Simulation summary

Formula	Theory	Remark	ΔE_seg (reference: most stable solute site in bulk Ru, negative = segregation favored) [eV]
B diffusion along the Σ13 (31-40)[0001] symmetric tilt grain boundary in hcp Ru	PBEsol	the same calculation in r2SCAN missed its lab check	-1.96